Calculated properties

r2SCAN gives an O–P defect pair (O(S)–P(S)) in 2H-MoS2 (2H polytype, at the measured lattice, charge -1, C3v symmetry, atom: the defect's P, with 3 Mo and 1 O as neighbours) a highest single-atom vibrational wavenumber with all other atoms frozen of 385 cm^-1, a second-highest vibrational wavenumber from the single-atom partial Hessian (all other atoms frozen) of 297 cm^-1 and an Einstein wavenumber along the softest principal axis (all other atoms fixed) of 294 cm^-1.
RPBE at r2SCAN's lattice predicts that a N–Ta defect pair (N(O)–Ta(Hf)) in ferroelectric orthorhombic HfO2 (charge +1, at a 3-fold site of O, C1 symmetry, atom: the defect's N, with 1 Ta, 2 Hf and 4 O as neighbours) has a highest single-atom vibrational wavenumber with all other atoms frozen of 683 cm^-1.
r2SCAN predicts that a B–N defect pair (B(Ga)–N(i)) in α-GaN (charge +3, Cs symmetry, atom: the defect's B, with 3 N as neighbours) has a highest single-atom vibrational wavenumber with all other atoms frozen of 990 cm^-1, a second-highest vibrational wavenumber from the single-atom partial Hessian (all other atoms frozen) of 983 cm^-1 and an Einstein wavenumber along the softest principal axis (all other atoms fixed) of 627 cm^-1.
r2SCAN predicts that a N–vacancy defect pair (N(O)–V(O)) in α-Al2O3 [R-3c] (charge +3, C2 symmetry, atom: the defect's N, with 1 O and 2 Al as neighbours) has a highest single-atom vibrational wavenumber with all other atoms frozen of 946 cm^-1, a second-highest vibrational wavenumber from the single-atom partial Hessian (all other atoms frozen) of 537 cm^-1 and an Einstein wavenumber along the softest principal axis (all other atoms fixed) of 274 cm^-1.
RPBE at r2SCAN's lattice predicts that a Ca–Si defect pair (Ca(La)–Si(Al)) in rhombohedral LaAlO3 [R-3c] (charge 0, C1 symmetry, atom: the defect's Si, with 6 O as neighbours) has a highest single-atom vibrational wavenumber with all other atoms frozen of 482 cm^-1.
r2SCAN predicts that an As–O defect pair (As(Ga)–O(As)) in zinc-blende GaAs [F-43m] (charge +1, C3v symmetry, atom: the defect's O, with 3 Ga as neighbours) has a highest single-atom vibrational wavenumber with all other atoms frozen of 407 cm^-1, a second-highest vibrational wavenumber from the single-atom partial Hessian (all other atoms frozen) of 406 cm^-1 and an Einstein wavenumber along the softest principal axis (all other atoms fixed) of 260 cm^-1.
HSE06 at r2SCAN's lattice gives a B–C defect pair (B(Al)–C(N)) in 2H-AlN (charge 0, C1 but nearly Cs symmetry, atom: the defect's B, with 1 C and 3 N as neighbours) a highest single-atom vibrational wavenumber with all other atoms frozen of 773 cm^-1.
r2SCAN predicts that a N–vacancy defect pair (N(O)–V(O)) in cubic Y2O3 (charge 0, C1 symmetry, atom: the defect's N, with 4 Y as neighbours) has a highest single-atom vibrational wavenumber with all other atoms frozen of 588 cm^-1, a second-highest vibrational wavenumber from the single-atom partial Hessian (all other atoms frozen) of 460 cm^-1 and an Einstein wavenumber along the softest principal axis (all other atoms fixed) of 449 cm^-1.
r2SCAN predicts that B on Si's site next to N on C's site in 3C-SiC [F-43m] (3C polytype, charge 0, C3v symmetry, atom: the defect's B, with 3 C as neighbours) has a highest single-atom vibrational wavenumber with all other atoms frozen of 731 cm^-1, a second-highest vibrational wavenumber from the single-atom partial Hessian (all other atoms frozen) of 729 cm^-1 and an Einstein wavenumber along the softest principal axis (all other atoms fixed) of 508 cm^-1.
r2SCAN predicts that an Au–Li defect pair (Au(Si)–Li(i)) in diamond cubic Si [Fd-3m] (charge -1, Cs but nearly C3v symmetry, atom: the defect's Li, with 1 Au and 9 Si as neighbours) has a highest single-atom vibrational wavenumber with all other atoms frozen of 455 cm^-1, a second-highest vibrational wavenumber from the single-atom partial Hessian (all other atoms frozen) of 387 cm^-1, an Einstein wavenumber along the softest principal axis (all other atoms fixed) of 383 cm^-1 and an Einstein wavenumber ν̃_E in the stiffest direction with the remaining atoms held fixed (supercell of 64 sites, one k-point) of 457 cm^-1.
r2SCAN predicts that a Si–vacancy defect pair (Si(Zr)–V(O)) in m-ZrO2 (charge +2, at a 4-fold site of O and a 3-fold site of O, C1 symmetry, atom: the defect's Si, with 4 O as neighbours) has a highest single-atom vibrational wavenumber with all other atoms frozen of 602 cm^-1, a second-highest vibrational wavenumber from the single-atom partial Hessian (all other atoms frozen) of 579 cm^-1 and an Einstein wavenumber along the softest principal axis (all other atoms fixed) of 543 cm^-1.
r2SCAN predicts that an O–vacancy defect pair (O(Se)–V(W)) in 2H-WSe2 [P63/mmc] (2H polytype, at the measured lattice, charge -2, C1 but nearly Cs symmetry, atom: the defect's O, with 2 W as neighbours) (remark: the ground state's spin is unsure) has a highest single-atom vibrational wavenumber with all other atoms frozen of 586 cm^-1, a second-highest vibrational wavenumber from the single-atom partial Hessian (all other atoms frozen) of 453 cm^-1 and an Einstein wavenumber along the softest principal axis (all other atoms fixed) of 299 cm^-1.
HSE06 at r2SCAN's lattice gives a B–F defect pair (B(Be)–F(O)) in wurtzite BeO (charge +1, Cs symmetry, atom: the defect's B, with 3 O as neighbours) a highest single-atom vibrational wavenumber with all other atoms frozen of 801 cm^-1.
HSE06 at r2SCAN's lattice gives B on C's site next to Ge on C's site in C [Fd-3m] (charge 0, C3v symmetry, atom: the defect's B, with 3 C and 1 Ge as neighbours) a highest single-atom vibrational wavenumber with all other atoms frozen of 1035 cm^-1.
r2SCAN predicts that a C–S defect pair (C(Ge)–S(Ge)) in diamond-cubic Ge (at the measured lattice, charge 0, C3v symmetry, atom: the defect's S, with 3 Ge as neighbours) has a highest single-atom vibrational wavenumber with all other atoms frozen of 244 cm^-1, a second-highest vibrational wavenumber from the single-atom partial Hessian (all other atoms frozen) of 244 cm^-1 and an Einstein wavenumber along the softest principal axis (all other atoms fixed) of 188 cm^-1.